We ran LDA on V2RuPt (Pmmm) (1 + 1 superlattice) and found that its V/N is 13.2 Å³ per atom.
When chromium molybdenum phosphide (CrMoP2) (P-6m2, hexagonal) (4 + 4 superlattice) is calculated with MACE-MPA-0 (machine-learned potential), the V/N is 13.4 Å³ per atom.
When intermetallic Sc3Pt2 (P-3m1, trigonal) is calculated with PBEsol, the V/N is 19.8 Å³ per atom.
When AlTe (Fm-3m) is calculated with r2SCAN+D3(BJ), the V/N is 24.4 Å³ per atom.